formula	symmetry	system	theory	remark	result
tetragonal intermetallic VPt7(100)	I4/mmm	7.8 Å thick	MEAM (force field)	-	surface formation energy 2.43 J m⁻²
Ba2Ca3Ag2	C2/m	(001) surface, 8.8 Å film	rev-vdW-DF2	-	E_vac − EF 2.63 eV
Mo6Cr7	R-3m	Ta substituting for Mo (8-fold site), 1 in 24	hybrid DFT (HSE06)	-	density of states within about 0.4 eV of the Fermi energy 0.707 states/eV per atom
MgGaAlSe2STe	P1	-	DFT (r2SCAN)	-	atomic volume 26.4 A^3/atom
La6As2P3Se	P-1	neutral P vacancy (site 1 of 2), 36-atom cell, from the pure elements	DFT (PBEsol)	-	energy of formation 3.72 eV
rhombohedral Ba2LaTaO6 (barium lanthanum tantalum oxide)	R-3	substitutional Y impurity at the Ba site, with 7.14% yttrium	hybrid DFT (HSE06)	-	calculated widest band gap in the vicinity of the Fermi level 5.187 eV; calculated electronic gap between occupied and empty levels 0.000 eV
Rh3Pd	P4/mmm	-	BLYP	-	density of states within about 0.2 eV of the Fermi energy 1.518 states/eV per atom; average Fermi velocity 3.518 10⁵ m/s
trigonal Mg2Cd2S3Se	P3m1	substitutional Hg impurity at the Cd site (next to 1 S and 3 Se), 1 of 8 replaced	evGW@r2SCAN	-	calculated widest band gap in the vicinity of the Fermi level 2.435 eV; calculated electronic gap between occupied and empty levels 2.435 eV
Ba2SrAg	R3m	(11-20) surface, 6.8 Å film	DFT (PBEsol)	-	surface formation energy 0.43 J m⁻²
rhombohedral intermetallic Sc2Co3Ga	R-3m	neutral Ga vacancy, 24-site supercell, all Δμ = 0 relative to the elemental phases	hybrid DFT (HSE06)	doubtful: it includes the strain energy of another functional's geometry	energy of formation -5.79 eV
rhombohedral RuTlF6 (ruthenium thallium fluoride)	R-3	substitutional Co impurity at the Ru site, 1 of 4 replaced	RS-DDH	-	calculated electronic gap between occupied and empty levels 2.041 eV; cell spin magnetic moment 11 μB; maximum site-projected spin moment 1.927 μB
CrMn2Al	P4/mmm	-	DFT (PBEsol)	-	a-axis lattice constant 2.813 angstrom; c-axis length 5.731 angstrom